First-principles data

[PBE segregation energy in McLean's isotherm] polycrystal of Cu + 0.15% Y with 90 nm grains separated by Σ5(310) boundaries: solute concentration within the grains = 0.022 at%
[PBE with saddles] polycrystal of Cu + 0.11% Zr with 200 nm grains separated by Σ5(310) boundaries: solute concentration within the grains = 0.053 at%, ΔE_seg = -1.63 eV, log₁₀(tf/h) = 6.40
[PBE segregation energy in McLean's isotherm] Cu(0.14% Sn) alloy with 100 nm grains separated by Σ5(100) twist boundaries: solute concentration within the grains = 0.068 at%
[PBE with saddles] Ag with 0.15% In, 25 nm grains and Σ5(310) boundaries: solute concentration within the grains = 0.145 at%, ΔE_seg = -0.108 eV